DFT results

formula  space group  theory  density of states within about 0.2 eV of the Fermi level [states/eV per atom]
rhombohedral AgAl4  R-3m  HSEsol  0.255